Crystal; Space group; Method; Remark; Theoretical band gap [eV]
Sc2ZrS3; P63/mmc; r2SCAN meta-GGA; -; 0.00
HfZn2Ge2; Cmcm; r2SCAN meta-GGA; -; 0.00
BaSrMgSbAs; Cmc21; HSE06 hybrid DFT; -; 1.25
tungsten dinitride (WN2); P6422; HSE06 hybrid DFT; -; 1.61
double perovskite Nd2MgIrO6; -; HSE06 hybrid DFT; 4f levels left out; 1.52
Na2Ga2O2SeS; Pm; HSE06 hybrid DFT; -; 3.51
K3(CO3)F; R-3c; r2SCAN meta-GGA; -; 4.68
Ba2BiVO6; Cmc21; HSE06 hybrid DFT; -; 4.03
Y2HfZn6; P6/mmm; r2SCAN meta-GGA; -; 0.00
HgFe(SCN)4; I-4; HSE06 hybrid DFT; -; 2.43
Sr2Pd4AgBi3; P-4m2; r2SCAN+rVV10; -; 0.00
Li2Tl3NpF9; P-3m1; HSE06 hybrid DFT; -; 3.79
Ba4GaO; Pmn21; HSE06 hybrid DFT; -; 0.00
C10H18MnN2O8; P21/c; HSE06 hybrid DFT; -; 3.96
Sr2LaTa3O11; Immm; GW (G0W0 from r2SCAN); -; 5.20
NaZn3F7; C2/c; r2SCAN meta-GGA; -; 3.53
FrZnGaF6; Imma; HSE06 hybrid DFT; -; 6.36
Y3RhPt2InSn2; Amm2; r2SCAN meta-GGA; -; 0.00
NaSeS2; C2/c; r2SCAN+rVV10; -; 0.00
C8H14B2F8N2; P21/c; HSE06 hybrid DFT; -; 4.59
PbCrTeO6; C2; HSE06 hybrid DFT; -; 1.82
Cr7Se8; C2/m; r2SCAN meta-GGA; -; 0.00
Cs2LaYSe4; P-3m1; HSE06 hybrid DFT; -; 2.78
Ca(OH)Cl; P3m1; HSE06 hybrid DFT; -; 6.75